Computed values

Sr₄InSn₃ (Pmm2, #25) | r²SCAN | Im ε_inter at ħω = 3 eV: 10 | Im ε_inter at ħω = 5 eV: 5.2
LaAu3Al2 (Cmmm) | r²SCAN | ε_1 at 633 nm: -1.1 | imaginary part of the relative permittivity at 633 nm: 17
V3NiIr2Ga2Al (Amm2) | r²SCAN | Fermi-level DOS projected onto V 3d orbitals (per eV per V atom): 0.89 | Fermi-level DOS projected onto Ni 3d orbitals (per eV per Ni atom): 0.35 | Fermi-level DOS projected onto Ir 5d orbitals (per eV per Ir atom): 0.23 | Fermi-level DOS projected onto Ga 4s orbitals (per eV per Ga atom): 0.013 | Fermi-level DOS projected onto Ga 4p orbitals (per eV per Ga atom): 0.11 | Fermi-level DOS projected onto Al 3p orbitals (per eV per Al atom): 0.096
K2AgCoF6 (Immm) | r2SCAN+U | electric field gradient V_zz at K: 0.123 ×10²¹ V/m² | K-site field-gradient asymmetry parameter: 0.75 | absolute value of eQV_zz/h at the potassium nucleus: 0.180 MHz | highest K NQR frequency: 0.098 MHz | electric field gradient V_zz at Ag: 1.11 ×10²¹ V/m² | Ag-site field-gradient asymmetry parameter: 0.08
CaNiZn (Pnma, #62) | r²SCAN | enthalpy of formation: -0.21 eV atom⁻¹
K₇O₂Cl₃ (I4/mmm, #139) | r2SCAN+rVV10 shifted to the HSE06 gap | long-wavelength index of refraction: 1.57 | clamped-ion dielectric permittivity ε(∞): 2.47 | index of refraction at 589 nm: 1.62 | long-wavelength refractive-index anisotropy: 0.016 | refractive-index anisotropy at 589 nm: 0.010 | energy at which direct absorption first reaches 1 per micrometre: 2.36 eV
Ca₂Pt₂InGe₃ (Cm, #8) | r²SCAN | Fermi-level DOS projected onto Ca 3d orbitals (per eV per Ca atom): 0.27 | Fermi-level DOS projected onto Pt 5d orbitals (per eV per Pt atom): 0.24 | Fermi-level DOS projected onto In 5s orbitals (per eV per In atom): 0.11 | Fermi-level DOS projected onto In 5p orbitals (per eV per In atom): 0.27 | Fermi-level DOS projected onto Ge 4s orbitals (per eV per Ge atom): 0.077 | Fermi-level DOS projected onto Ge 4p orbitals (per eV per Ge atom): 0.34
Nb₂Ni₂Pt (P4/mbm, #127) | r²SCAN | computed energy band gap: 0.00 eV
Sc₂AgZn₃ (Fmmm, #69) | r²SCAN | Drude plasma frequency: 4.70 eV | Fermi velocity v_F (rms): 5.46 ×10⁵ m/s | ρ_0λ product: 12.8 ×10⁻¹⁶ Ω m² | smallest intraband plasma frequency: 3.86 eV | ω_p,max: 5.99 eV | resistivity scaling figure of merit ρλ for the best axis: 8.29 ×10⁻¹⁶ Ω m²
Ni3RhAl4 (P4/mmm) | r²SCAN | minimum nickel–aluminum bond distance d_min: 2.48 Å | minimum rhodium–aluminum bond distance d_min: 2.56 Å
NbFeNi₁₄ (P4/mmm, #123) | r²SCAN | magnetic moment at the Nb site: -0.15 Bohr magnetons | magnetic moment at the Fe site: 3.28 Bohr magnetons
Ca₅Pd₂Sn (I4/mcm, #140) | r²SCAN | Drude plasma frequency: 2.38 eV | Fermi velocity v_F (rms): 3.21 ×10⁵ m/s | ρ_0λ product: 30.5 ×10⁻¹⁶ Ω m² | smallest intraband plasma frequency: 2.19 eV | ω_p,max: 2.46 eV | resistivity scaling figure of merit ρλ for the best axis: 29.0 ×10⁻¹⁶ Ω m²